| crystal | space group | case | method | remark | result |
|---|---|---|---|---|---|
| BaLa2MnO6 | Immm, #71 | - | r2SCAN+U | - | net spin moment 0.00 μ_B/atom |
| TiMoCo2Si2 | I-42d, #122 | (102)-oriented surface, NM calculation | r2SCAN+rVV10 | - | surface energy per unit area 3.07 J/m^2 |
| PtGe2As4 | P2/m, #10 | - | the learned potential PET-MAD, at its own relaxed structure and not DFT's | - | volume V after geometry optimisation with a machine-learned force field 22.53 Å3/atom; E_f (MLIP energies, MLIP-relaxed geometries) -0.252 eV per atom; energy relative to competing phases from a machine-learning potential at its own optimized geometries 28 meV/atom |
| Ca4HfAs4 | C2/m, #12 | - | DFT (r2SCAN) | - | net spin moment 0.00 μ_B/atom |
| CaCoO2 | P6_3mc, #186 | - | r2SCAN+U | - | theoretical energy band gap 2.73 eV |
| Bi2SnS5 | Pnma | - | r2SCAN+rVV10 | - | net spin moment 0.00 μ_B/atom |
| Mn2Fe5 | P-1, #2 | (1-11)-oriented surface | DFT (r2SCAN) | - | surface energy per unit area 2.36 J/m^2 |
| ZrAu2Al2 | P4/nmm | - | DFT (r2SCAN) | - | volume 18.1 Å3/atom |
| RuSF2 | P2_1, #4 | - | r2SCAN+rVV10 | - | site magnetic moment (max.) 1.07 μ_B; μ_0M 0.00 T; energy change from FM to the most stable non-FM ordering -17 meV per magnetic atom |
| VAg2As2 | C2/m, #12 | - | r2SCAN+rVV10 | - | volume 17.2 Å3/atom |
| CaSiO2 | P2_1/m, #11 | - | DFT (r2SCAN) | - | volume 15.0 Å3/atom |
| BiInNbTe5 | P1, #1 | - | r2SCAN+rVV10 | the magnetic order is undecided | net spin moment 0.04 μ_B/atom |
| SrZnTe2 | P21/c | - | DFT (r2SCAN) | - | net spin moment 0.00 μ_B/atom |
| Ru2O5 | C2/c | - | r2SCAN, harmonic | - | lowest zone-center optical phonon frequency from r2SCAN (imaginary modes shown as negative) 125 cm⁻¹; highest Γ-point phonon frequency without LO-TO splitting (r2SCAN) 760 cm⁻¹; lowest phonon frequency at cell-doubling wave vectors from r2SCAN (negative values denote imaginary modes) 65 cm⁻¹; wavenumber of the largest imaginary mode at the r²SCAN level (written as negative, 0 if absent) 0 cm⁻¹; r²SCAN maximum phonon frequency ω_max 768 cm⁻¹; mean vibrational frequency from the r²SCAN functional 401 cm⁻¹ |
| Co8B | Fm-3m, #225 | (331)-oriented surface | DFT (r2SCAN) | - | WF 4.62 eV |
| GaHfSbO6 | Pca21 | - | r2SCAN+rVV10 | - | net spin moment 0.00 μ_B/atom |